Calculated properties

We ran r²SCAN on PdAu3 [Pmm2] and found that its e-ph coupling constant is 0.142 and its electron mean free path λ (300 K) is 33.16 nm. When CdHgZn2S4 [Amm2] is calculated with GGA-PBEsol, the calculated band gap is 0.82 eV. We ran HSE on Sr4GeSe5 [I4] and found that its volume per atom is 29.7 Å3/atom. We ran HSE on K2Mg2PAs [P4mm] and found that its calculated band gap is 2.22 eV. When cotunnite hafnium dioxide (-3% [010] uniaxial strain) is calculated with HSEsol, the calculated band gap is 4.51 eV. In the lab, unstrained HfO2 (amorphous) shows a band gap of 5.7 eV (electron energy loss spectroscopy). When MgScTi [P4/nmm] is calculated with HSE, the ΔE_f is 0.04 eV atom⁻¹. We ran HSEsol on ZrNbV2Ge2 [P4mm] and found that its lowest Γ-point phonon frequency excluding acoustic modes (imaginary reported as negative) is 109.1 cm-1. When InAlGa2P4 [Amm2] is calculated with GFN1-xTB (tight binding) (remark: without LO-TO splitting), the ω_max(Γ) is 361 cm-1. When TaRuC [P-62m] is calculated with PET-OMAD-S (machine-learned potential), the second-order elastic constant C44 is 137.0 GPa, the Voigt-Reuss-Hill Poisson ratio ν_VRH is 0.334, the aggregate compressional wave velocity V_P is 5.900 km s⁻¹, the polycrystalline shear wave velocity is 2.943 km s⁻¹ and the Debye temperature from elastic constants is 434.7 K. We ran r²SCAN on Zn2Ga2O5 [R3m] (under biaxial strain of +3% in the (10-10) plane, other dimensions fixed) (remark: doubtful: two programs disagree under PBEsol) and found that its ΔE vs. the undeformed cell is 22.79 meV per atom. When LaYPtCu [Amm2] (using the LaYPtPd cell parameters) is calculated with GGA-PBEsol, the N(E) within ~0.2 eV of E_F is 0.780 states/eV per atom, the Fermi-surface average of v_F is 3.885 10⁵ m/s, the direction-averaged ω_p is 4.069 eV and the (ρλ)_avg over directions is 13.30 10⁻¹⁶ Ω m². When Zn2Cd2SSe2Te [Amm2] is calculated with r²SCAN, the lowest Γ-point phonon frequency excluding acoustic modes (imaginary reported as negative) is 37.71 cm-1. When austenitic MnNi2Ga is calculated with N12, the N(E) within ~0.2 eV of E_F is 0.691 states/eV per atom, the Fermi-surface average of v_F is 3.966 10⁵ m/s, the near-E_F spin polarization is -32.62 % and the largest on-site spin moment is 3.184 μB. Measurements on it find an ordered moment of 2.27 μB (for Mn, 230 K, Mn on Mn site). We ran r²SCAN on CaBiO2I [I4mm] and found that its ΔE_f is -2.03 eV atom⁻¹. We ran r²SCAN on Co2MnSn [Fm-3m] and found that its N(E) within ~0.2 eV of E_F is 0.429 states/eV per atom, its Fermi-surface average of v_F is 4.889 10⁵ m/s, its near-E_F spin polarization is 18.58 % and its largest on-site spin moment is 3.465 μB. As measured, Co2MnSn (Fm-3m) has an ordered moment of 3.6 μB (L2_1, for Mn). When Hf2VRu [P4/mmm] is calculated with LDA (remark: not the ground state; doubtful), the ΔE_f is -0.30 eV atom⁻¹. We ran r²SCAN on PtSe [R3m] ((0001) biaxial strain, ε = +1%) and found that its volume per atom is 19.4 Å3/atom. When Li2ThSnSe4 [P2/m] ((001) biaxial strain, ε = -3%) is calculated with PET-OMat-S+D3(BJ) (machine-learned potential), the ΔE vs. the undeformed cell is 11.28 meV per atom and the half-trace of the in-plane stress tensor (compression negative) is -2.620 GPa. When Sn4GeSi3 [R3m] is calculated with PET-OMat-S (machine-learned potential), the lowest Γ-point phonon frequency excluding acoustic modes (imaginary reported as negative) is 21.26 cm-1. When KInSe2 [P-3m1] is calculated with vdW-DF3-opt1, the bulk elastic modulus is 41 GPa. When AlB2N3 [I-4m2] is calculated with HSE, the calculated band gap is 4.58 eV. We ran r²SCAN on zinc blende magnesium selenide and found that its ρ is 3.275 g cm⁻³, its mean nearest-neighbour (NN) spacing is 2.572 angstrom, its a-axis length is 5.939 angstrom and its shortest interatomic distance involving Mg is 2.572 angstrom. As measured, MgSe (rock salt, Fm-3m) has a density of 4.21 g/cm³. We ran r²SCAN on AlB2-type yttrium diboride and found that its N(E) within ~0.2 eV of E_F is 0.286 states/eV per atom and its Fermi-surface average of v_F is 6.503 10⁵ m/s. When Rb2CdZnAs2 [P-6m2] is calculated with BEEF-vdW (remark: without LO-TO splitting), the ω_max(Γ) is 193 cm-1. When PdPtSn2S8 [P-1] (under biaxial strain of +3.6% in the (100) plane, other dimensions fixed) is calculated with PBEsol+DMFT, the max. long-lived d moment (PM state) is 0.000 μB and the largest equal-time local magnetic moment of any d shell is 0.984 μB. We ran r²SCAN on TiSi2C3 [P3m1] (at 5 GPa) and found that its volume per atom is 11.0 Å3/atom. We ran GGA-PBEsol on Ru2Cu [P-6m2] (using the Ru2Rh cell parameters) and found that its N(E) within ~0.2 eV of E_F is 0.862 states/eV per atom, its near-E_F spin polarization is 0.81 % and its largest on-site spin moment is 0.433 μB. We ran N12 on ScGa2AlN4 [Pmm2] (+3% [100] uniaxial strain) and found that its ΔE vs. the undeformed cell is 7.827 meV per atom and its uniaxial tensile stress (negative in compression) is 7.025 GPa. When InBAl3N5 [R3m] is calculated with PET-MAD-S 1.6 (machine-learned potential) (remark: without LO-TO splitting), the ω_max(Γ) is 1134 cm-1. We ran HSE on Cd2Zn3S3Te2 [R3m] (remark: doubtful: it includes the strain energy of another functional's geometry) and found that its ΔE_f is -0.69 eV atom⁻¹. When PdSn2 [Fm-3m] is calculated with MACE-MPA-0 (machine-learned potential), the lowest Γ-point phonon frequency excluding acoustic modes (imaginary reported as negative) is 110.6 cm-1. When WPt2Cu [P4/mmm] (under biaxial strain of +1.5% in the (100) plane, other dimensions fixed) is calculated with HISS+SOC, the N(E) within ~0.2 eV of E_F is 0.287 states/eV per atom, the Fermi-surface average of v_F is 7.310 10⁵ m/s, the ΔE vs. the undeformed cell is 11.11 meV per atom and the half-trace of the in-plane stress tensor (compression negative) is 7.893 GPa.